Calculated properties

[r²SCAN] tetragonal LiLaOSe (P4/nmm): calculated band gap = 3.33 eV
[HSE] rhombohedral Ca3HgBr8 (R-3m): calculated band gap = 2.83 eV